Calculated properties

cubic LiSc3C (211) in Pm-3m, cubic; r2SCAN; specific surface energy: 1.47 J m-2
monoclinic Li3BC2 in C2/m, monoclinic; vdW-DF-cx; ρ_calc: 1.60 g/cm^3; energy above the convex hull of competing phases: 39 meV/atom; DOS at the Fermi level: 0.17 per eV per atom
β-SbBr3; HSE06; computed energy gap: 3.85 eV
In4Se3 in Pmma; r2SCAN; total magnetic moment per atom: 0.00 μB per atom
cubic Sr8Ni7H24 in Pm-3m, cubic; r2SCAN; G: 42 GPa; modulus of elasticity in tension: 104 GPa
monoclinic Tl4In8SnSi2Te19 in C2, monoclinic; HSE06; computed energy gap: 1.27 eV
Re3Ir in P63/mmc; r2SCAN; G: 216 GPa; modulus of elasticity in tension: 545 GPa
cubic Ni6PtO8 in Fm-3m, cubic; r2SCAN+U; G: 86 GPa; modulus of elasticity in tension: 223 GPa
cubic Tl3VO4 in I-43m, cubic; r2SCAN; ε_elec from r2SCAN: 5.54
orthorhombic NaNpO4 in Cmmm, orthorhombic; r2SCAN+U; atomic volume: 14.2 Å3/atom
hexagonal MgCdInAsSe2 in P6_3mc, hexagonal; r2SCAN; atomic volume: 27.9 Å3/atom
rhombohedral Ga2SnSe3 in R3m, rhombohedral; r2SCAN+rVV10; G: 16 GPa; modulus of elasticity in tension: 39 GPa
TbIr4B4 in P42/n; r2SCAN+rVV10; atomic volume: 12.6 Å3/atom
rhombohedral Ca2YN2 in R-3m, rhombohedral; r2SCAN+rVV10, for the best-conducting or the mean polarisation; interband onset energy (interband ε₂ = 1, best-conducting or average polarisation): 1.88 eV; lowest plasmon energy ħω_p (highest-conductivity or averaged polarization): 1.17 eV
ScAlZr12N16 in P4/mmm, (001) surface; r2SCAN; specific surface energy: 1.44 J m-2
monoclinic BaEuF4 in P2_1/m, monoclinic; r2SCAN, quasi-harmonic to first order; α_V/3 at 300 K (r2SCAN): 24.4 ppm/°C; average Grüneisen parameter at 300 K (r2SCAN): 1.92; r2SCAN thermal pressure coefficient at 300 K: 4.50 MPa/K
rhombohedral Ag8SF6 in R-3, rhombohedral; HSE06 with spin-orbit coupling where it matters, averaged at 300 K, over all directions; direction-averaged hole mass from HSE06: 1.63 m_e
cubic Zn4SiAs4 in P-43m, cubic; HSE06; atomic volume: 20.8 Å3/atom
tetragonal In4GeTe5 (001) in I4/m, tetragonal; r2SCAN+rVV10; work function Φ: 4.50 eV
monoclinic In2TiSe5 in C2/m, monoclinic; r2SCAN; bulk modulus B: 38 GPa
hexagonal KNbS2 in P-6m2, hexagonal; r2SCAN+rVV10; G: 50 GPa; modulus of elasticity in tension: 124 GPa
orthorhombic Ta3O6(BO3) in Imma, orthorhombic; HSE06; E_f: -2.82 eV per atom
tetragonal Ca8YBiS4F14 in P4mm, tetragonal; r2SCAN+rVV10; ρ_calc: 3.78 g/cm^3; energy above the convex hull of competing phases: 30 meV/atom; E_coh: 5.38 eV per atom
rhombohedral LiLuTi2O6 in R3, rhombohedral; r2SCAN; bulk modulus B: 112 GPa